When a Cl atom (bonded to Si; one of 3 alike) of intact adsorbed SiCl4 on HfO2 (amorphous, 6.7 surface F per nm²) (coverage 0.84 per nm²) is calculated with r2SCAN ΔSCF on r2SCAN+rVV10 geometries (remark: its lab check passed, but had no case like this; one small patch, and a learned potential made the glass; the surface is metastable, as it has a lower form; at best metastable, as a reacted form is lower), the Cl 2p3/2 binding energy (referenced to the vacuum level of the adsorbate-free surface, calibrated to one measured line) is 206.65 eV.
When a Cl atom (bonded to Ti of the surface; one of 2 alike) of intact adsorbed SOCl2 on bare TiN (100) substrate (coverage 0.86 per nm²) is calculated with r2SCAN ΔSCF on r2SCAN+rVV10 geometries (remark: its lab check passed, but had no case like this; partly dissociated, with a bond stretched by over 18%; at best metastable, as a reacted form is lower), the BE(Cl 2p3/2) relative to the Fermi edge with single-line experimental calibration is 198.25 eV.